| Formula | Symmetry | System | Theory | Remark | ¹H isotropic hyperfine coupling constant [MHz] | ¹H anisotropic hyperfine constant b (A∥ = a + 2b) [MHz] | Spin-up minus spin-down electron count in the atom's Voronoi cell [electrons] | s-orbital spin population in the atom's PAW sphere [electrons] | N_p↑ − N_p↓ in the atom's PAW sphere [electrons] |
|---|---|---|---|---|---|---|---|---|---|
| theta-aluminium oxide | No. 12 | F at the O position paired with a H interstitial defect, charge +1, spin 1/2, on the O site with 3 Al at a mean 1.83 Å, about C1 symmetry, nucleus: H with 1 O at 1.44 Å, part of the defect and with the most spin | HSE | this charge is never the stable one | 787 | 11.6 | 0.505 | 0.205 | 0.010 |